Simulation summary

When Zr3PtAl3Si2 [P-62m] is calculated with PBEsol, the average volume per atom is 16.8 Å³ per atom.

We ran PBEsol on Ca2Al3 [Immm] and found that its bulk modulus is 48 GPa.

We ran HSE06 on In5N2PAs2 [R3m] ((0001) in-plane biaxial strain of +1.6%) and found that its calculated electronic band gap is 0.00 eV.

When K2NaLiSSe [Pmm2] is calculated with r²SCAN, the lowest q = 0 optical phonon frequency ν_opt (minus sign if imaginary) is 80.70 cm-1, the average high-frequency dielectric constant is 3.458 and the long-wavelength index of refraction (isotropic average) is 1.860.

When W3Pd [Pm-3n] is calculated with mBEEF, the calculated electronic band gap is 0.00 eV.

We ran r2SCAN+D4 on CsRbInGaO4 [I-4] and found that its average high-frequency dielectric constant is 3.321, its long-wavelength index of refraction (isotropic average) is 1.822 and its birefringence (n_e − n_o) is -0.032.

We ran HSE06 on Sr2SnS4 [P21/m] (remark: without LO-TO splitting) and found that its highest phonon wavenumber at q = 0 (without LO–TO splitting) is 389 cm-1.

When Lu2Al2GaN5 [R-3m] (-3.6% uniaxial strain along [1-100], other dimensions held) is calculated with HSE06, the calculated electronic band gap is 1.93 eV.

When Ba3SSe2 [P-3m1] is calculated with r²SCAN, the bulk modulus is 41 GPa.

We ran PET-OMat-S (machine-learned potential) on In3BiTe4 [I4/mmm] and found that its modulus of rigidity (Hill average) is 13.79 GPa, its VRH Young's modulus is 36.35 GPa, its elastic stiffness coefficient c11 is 61.75 GPa, its elastic stiffness coefficient c12 is 26.74 GPa, its elastic stiffness coefficient c13 is 15.13 GPa and its elastic stiffness coefficient c33 is 62.08 GPa.

When rutile SnO2 [P42/mnm] (-4.5% uniaxial strain along [110], other dimensions held) is calculated with rigid-ion Morse (force field), the E(ε) − E(0) is 36.93 meV atom⁻¹ and the stress along the uniaxial loading direction (positive for tension) is -23.44 GPa.

When Li2CaTiO4 [I-42m] is calculated with PBEsol, the calculated lowest direct bandgap is 4.393 eV.

We ran SevenNet-l3i5+D3(BJ) (machine-learned potential) on Li2TeSeO6F2 [Cm] and found that its formation enthalpy is -1.33 eV atom⁻¹.

When BaCaNb2B8 [Immm] is calculated with HSEsol, the calculated electronic band gap is 0.00 eV.

When Co4ZrTaSi4 [Cmmm] is calculated with PET-MAD-S 1.6 (machine-learned potential), the average volume per atom is 12.9 Å³ per atom.

We ran PBEsol on Ti2Rh3Au [P2/m] (remark: doubtful: the cell and its end members may not have kept one structure) and found that its mixing enthalpy with respect to Cmmm TiRh2 and Cmmm TiAu2 is -26.23 meV atom⁻¹.